[HSE06+SOC] Ba3P6O6N8 in P-3, No. 147, mobile electrons: Seebeck coefficient at 300 K (doping 1e+18 per cm³) = -605 μV/K, Seebeck coefficient at 300 K (doping 1e+19 per cm³) = -409 μV/K, Seebeck coefficient at 300 K (doping 1e+20 per cm³) = -227 μV/K, Seebeck coefficient at 300 K (doping 1e+21 per cm³) = -82 μV/K
[HSE06+SOC] calcium ferrite-type CaAl2O4 in Pnma, electrons: Seebeck coefficient at 300 K (doping 1e+18 per cm³) = -492 μV/K, Seebeck coefficient at 300 K (doping 1e+19 per cm³) = -296 μV/K, Seebeck coefficient at 300 K (doping 1e+20 per cm³) = -123 μV/K, Seebeck coefficient at 300 K (doping 1e+21 per cm³) = -32 μV/K
[HSE06+SOC] RbAl(SO4)2 in P-3m1, holes: Seebeck coefficient at 300 K (doping 1e+18 per cm³) = 795 μV/K, Seebeck coefficient at 300 K (doping 1e+19 per cm³) = 597 μV/K, Seebeck coefficient at 300 K (doping 1e+20 per cm³) = 398 μV/K, Seebeck coefficient at 300 K (doping 1e+21 per cm³) = 201 μV/K
[HSE06+SOC] SrNbVO6 in P3, No. 143, p-type conduction: Seebeck coefficient at 300 K (doping 1e+18 per cm³) = 790 μV/K, Seebeck coefficient at 300 K (doping 1e+19 per cm³) = 592 μV/K, Seebeck coefficient at 300 K (doping 1e+20 per cm³) = 395 μV/K, Seebeck coefficient at 300 K (doping 1e+21 per cm³) = 205 μV/K
[r2SCAN+SOC] PKU-5 (Al4B6O15), electrons: Seebeck coefficient at 300 K (doping 1e+18 per cm³) = -429 μV/K, Seebeck coefficient at 300 K (doping 1e+19 per cm³) = -237 μV/K, Seebeck coefficient at 300 K (doping 1e+20 per cm³) = -82 μV/K
[r2SCAN+SOC] tetragonal indium sulfide, mobile electrons: Seebeck coefficient at 300 K (doping 1e+18 per cm³) = -282 μV/K, Seebeck coefficient at 300 K (doping 1e+19 per cm³) = -113 μV/K, Seebeck coefficient at 300 K (doping 1e+20 per cm³) = -30 μV/K
[HSE06+SOC] Cu2SiS3 in Cmc21, No. 36, p-type conduction: Seebeck coefficient at 300 K (doping 1e+18 per cm³) = 513 μV/K, Seebeck coefficient at 300 K (doping 1e+19 per cm³) = 318 μV/K, Seebeck coefficient at 300 K (doping 1e+20 per cm³) = 144 μV/K, Seebeck coefficient at 300 K (doping 1e+21 per cm³) = 57 μV/K
[r2SCAN+SOC] Al5C3N in P63mc, No. 186, p-type conduction (remark: The undoped crystal's own electrons and holes change the coefficient by 10 μV/K or more up to 10¹⁸ per cm³ at 900 K, and the second set's often at heavier doping and lower temperature too. Those values hang on the gap, and on giving electrons and holes the same relaxation time. r2SCAN usually makes a gap too narrow. HSE06 gives these bands a gap of 1.62 eV): Seebeck coefficient at 300 K (doping 1e+18 per cm³) = 672 μV/K, Seebeck coefficient at 300 K (doping 1e+19 per cm³) = 474 μV/K, Seebeck coefficient at 300 K (doping 1e+20 per cm³) = 274 μV/K, Seebeck coefficient at 300 K (doping 1e+21 per cm³) = 77 μV/K
[HSE06+SOC] TiO2-II in Pbcn, holes: Seebeck coefficient at 300 K (doping 1e+18 per cm³) = 611 μV/K, Seebeck coefficient at 300 K (doping 1e+19 per cm³) = 414 μV/K, Seebeck coefficient at 300 K (doping 1e+20 per cm³) = 230 μV/K, Seebeck coefficient at 300 K (doping 1e+21 per cm³) = 94 μV/K
[HSE06+SOC] Ag2HgGeTe2Se2 in C2, No. 5, mobile electrons: Seebeck coefficient at 300 K (doping 1e+18 per cm³) = -199 μV/K, Seebeck coefficient at 300 K (doping 1e+19 per cm³) = -68 μV/K, Seebeck coefficient at 300 K (doping 1e+20 per cm³) = -52 μV/K
[HSE06+SOC] mullite-type PbAlO(BO3), mobile electrons: Seebeck coefficient at 300 K (doping 1e+18 per cm³) = -633 μV/K, Seebeck coefficient at 300 K (doping 1e+19 per cm³) = -435 μV/K, Seebeck coefficient at 300 K (doping 1e+20 per cm³) = -240 μV/K, Seebeck coefficient at 300 K (doping 1e+21 per cm³) = -70 μV/K
[r2SCAN+SOC] Pt2Sc2O7 in Fd-3m, No. 227, mobile electrons: Seebeck coefficient at 300 K (doping 1e+18 per cm³) = -562 μV/K, Seebeck coefficient at 300 K (doping 1e+19 per cm³) = -365 μV/K, Seebeck coefficient at 300 K (doping 1e+20 per cm³) = -178 μV/K, Seebeck coefficient at 300 K (doping 1e+21 per cm³) = -50 μV/K
[HSE06+SOC] TaMoN in P4/nmm, No. 129, mobile electrons: Seebeck coefficient at 300 K (doping 1e+18 per cm³) = 2 μV/K, Seebeck coefficient at 300 K (doping 1e+19 per cm³) = 2 μV/K, Seebeck coefficient at 300 K (doping 1e+20 per cm³) = 2 μV/K, Seebeck coefficient at 300 K (doping 1e+21 per cm³) = 5 μV/K
[HSE06+SOC] CdZnSe2 in P-4m2, No. 115, p-type conduction: Seebeck coefficient at 300 K (doping 1e+18 per cm³) = 432 μV/K, Seebeck coefficient at 300 K (doping 1e+19 per cm³) = 254 μV/K, Seebeck coefficient at 300 K (doping 1e+20 per cm³) = 130 μV/K, Seebeck coefficient at 300 K (doping 1e+21 per cm³) = 41 μV/K
[HSE06+SOC] YScW2N6 in C2/c, No. 15, p-type conduction: Seebeck coefficient at 300 K (doping 1e+18 per cm³) = 552 μV/K, Seebeck coefficient at 300 K (doping 1e+19 per cm³) = 355 μV/K, Seebeck coefficient at 300 K (doping 1e+20 per cm³) = 172 μV/K, Seebeck coefficient at 300 K (doping 1e+21 per cm³) = 53 μV/K
[r2SCAN+SOC] BaMg2Bi2 in P-3m1, No. 164, mobile electrons (remark: The undoped crystal's own electrons and holes change the coefficient by 10 μV/K or more up to 10¹⁸ per cm³ at 600 K and up to 10¹⁹ at 900 K, and the second set's often at heavier doping and lower temperature too. Those values hang on the gap, and on giving electrons and holes the same relaxation time. r2SCAN usually makes a gap too narrow. HSE06 gives these bands a gap of 0.50 eV): Seebeck coefficient at 300 K (doping 1e+18 per cm³) = -526 μV/K, Seebeck coefficient at 300 K (doping 1e+19 per cm³) = -330 μV/K, Seebeck coefficient at 300 K (doping 1e+20 per cm³) = -150 μV/K, Seebeck coefficient at 300 K (doping 1e+21 per cm³) = -41 μV/K
[r2SCAN+SOC] BaThBr6 in Pmma, No. 51, mobile electrons (remark: The electrons are so heavy that they may hop rather than move in bands, which the calculation assumes): Seebeck coefficient at 300 K (doping 1e+18 per cm³) = -720 μV/K, Seebeck coefficient at 300 K (doping 1e+19 per cm³) = -522 μV/K, Seebeck coefficient at 300 K (doping 1e+20 per cm³) = -324 μV/K, Seebeck coefficient at 300 K (doping 1e+21 per cm³) = -132 μV/K
[r2SCAN+SOC] Ba2MgBiSb in Cmc21, No. 36, p-type conduction (remark: The undoped crystal's own electrons and holes change the coefficient by 10 μV/K or more up to 10¹⁸ per cm³ at 900 K, and the second set's often at heavier doping and lower temperature too. Those values hang on the gap, and on giving electrons and holes the same relaxation time. r2SCAN usually makes a gap too narrow. HSE06 gives these bands a gap of 0.82 eV): Seebeck coefficient at 300 K (doping 1e+18 per cm³) = 416 μV/K, Seebeck coefficient at 300 K (doping 1e+19 per cm³) = 233 μV/K, Seebeck coefficient at 300 K (doping 1e+20 per cm³) = 97 μV/K, Seebeck coefficient at 300 K (doping 1e+21 per cm³) = 21 μV/K
[r2SCAN+SOC] Mg4TeSe3 in R3m, electrons: Seebeck coefficient at 300 K (doping 1e+18 per cm³) = -300 μV/K, Seebeck coefficient at 300 K (doping 1e+19 per cm³) = -125 μV/K, Seebeck coefficient at 300 K (doping 1e+20 per cm³) = -32 μV/K
[HSE06+SOC] SnS in P-1, electrons: Seebeck coefficient at 300 K (doping 1e+18 per cm³) = -362 μV/K, Seebeck coefficient at 300 K (doping 1e+19 per cm³) = -176 μV/K, Seebeck coefficient at 300 K (doping 1e+20 per cm³) = -51 μV/K
[r2SCAN+SOC] D024 HfPd3, mobile electrons (remark: The undoped crystal's own electrons and holes change the coefficient by 10 μV/K or more up to 10²¹ per cm³ at 300 K, up to 10²¹ at 600 K and up to 10²¹ at 900 K, and the second set's often at heavier doping and lower temperature too. Those values, of which some even have their sign reversed, hang on the overlap, and on giving electrons and holes the same relaxation time. HSE06 gives these bands no gap): Seebeck coefficient at 300 K (doping 1e+18 per cm³) = 2 μV/K, Seebeck coefficient at 300 K (doping 1e+19 per cm³) = 2 μV/K, Seebeck coefficient at 300 K (doping 1e+20 per cm³) = 2 μV/K, Seebeck coefficient at 300 K (doping 1e+21 per cm³) = 2 μV/K
[HSE06+SOC] Sr2SnTe2S2 in P21/m, No. 11, mobile electrons: Seebeck coefficient at 300 K (doping 1e+18 per cm³) = -418 μV/K, Seebeck coefficient at 300 K (doping 1e+19 per cm³) = -226 μV/K, Seebeck coefficient at 300 K (doping 1e+20 per cm³) = -78 μV/K
[r2SCAN+SOC] AuAlTe2 in Pccm, No. 49, p-type conduction: Seebeck coefficient at 300 K (doping 1e+18 per cm³) = 418 μV/K, Seebeck coefficient at 300 K (doping 1e+19 per cm³) = 227 μV/K, Seebeck coefficient at 300 K (doping 1e+20 per cm³) = 82 μV/K, Seebeck coefficient at 300 K (doping 1e+21 per cm³) = 38 μV/K
[r2SCAN+SOC] CaTi2O5 in Pmmn, No. 59, mobile electrons: Seebeck coefficient at 300 K (doping 1e+18 per cm³) = -593 μV/K, Seebeck coefficient at 300 K (doping 1e+19 per cm³) = -395 μV/K, Seebeck coefficient at 300 K (doping 1e+20 per cm³) = -206 μV/K, Seebeck coefficient at 300 K (doping 1e+21 per cm³) = -54 μV/K
[r2SCAN+SOC] Pb2ZrTiO6 (PZT 50/50) in P4mm, No. 99, mobile electrons: Seebeck coefficient at 300 K (doping 1e+18 per cm³) = -396 μV/K, Seebeck coefficient at 300 K (doping 1e+19 per cm³) = -213 μV/K, Seebeck coefficient at 300 K (doping 1e+20 per cm³) = -138 μV/K, Seebeck coefficient at 300 K (doping 1e+21 per cm³) = -60 μV/K
[r2SCAN+SOC] stillwellite-type barium borophosphate, mobile electrons: Seebeck coefficient at 300 K (doping 1e+18 per cm³) = -402 μV/K, Seebeck coefficient at 300 K (doping 1e+19 per cm³) = -212 μV/K, Seebeck coefficient at 300 K (doping 1e+20 per cm³) = -68 μV/K
[r2SCAN+SOC] ScNbO4 in C2/m, electrons: Seebeck coefficient at 300 K (doping 1e+18 per cm³) = -515 μV/K, Seebeck coefficient at 300 K (doping 1e+19 per cm³) = -319 μV/K, Seebeck coefficient at 300 K (doping 1e+20 per cm³) = -140 μV/K, Seebeck coefficient at 300 K (doping 1e+21 per cm³) = -42 μV/K
[HSE06+SOC] CuP4N7 in Pmn21, holes: Seebeck coefficient at 300 K (doping 1e+18 per cm³) = 715 μV/K, Seebeck coefficient at 300 K (doping 1e+19 per cm³) = 517 μV/K, Seebeck coefficient at 300 K (doping 1e+20 per cm³) = 319 μV/K, Seebeck coefficient at 300 K (doping 1e+21 per cm³) = 126 μV/K
[HSE06+SOC] Ag2HgGeTe2S2 in C2, electrons: Seebeck coefficient at 300 K (doping 1e+18 per cm³) = -229 μV/K, Seebeck coefficient at 300 K (doping 1e+19 per cm³) = -82 μV/K, Seebeck coefficient at 300 K (doping 1e+20 per cm³) = -42 μV/K
[r2SCAN+SOC] YZrF7 in P21, No. 4, p-type conduction (remark: The holes are so heavy that they may hop rather than move in bands, which the calculation assumes): Seebeck coefficient at 300 K (doping 1e+18 per cm³) = 760 μV/K, Seebeck coefficient at 300 K (doping 1e+19 per cm³) = 561 μV/K, Seebeck coefficient at 300 K (doping 1e+20 per cm³) = 362 μV/K, Seebeck coefficient at 300 K (doping 1e+21 per cm³) = 158 μV/K
[HSE06+SOC] LiScS2 in R-3m, No. 166, mobile electrons: Seebeck coefficient at 300 K (doping 1e+18 per cm³) = -540 μV/K, Seebeck coefficient at 300 K (doping 1e+19 per cm³) = -344 μV/K, Seebeck coefficient at 300 K (doping 1e+20 per cm³) = -160 μV/K, Seebeck coefficient at 300 K (doping 1e+21 per cm³) = -45 μV/K
[r2SCAN+SOC] MgZnTe2 in R3m, electrons: Seebeck coefficient at 300 K (doping 1e+18 per cm³) = -253 μV/K, Seebeck coefficient at 300 K (doping 1e+19 per cm³) = -94 μV/K, Seebeck coefficient at 300 K (doping 1e+20 per cm³) = -28 μV/K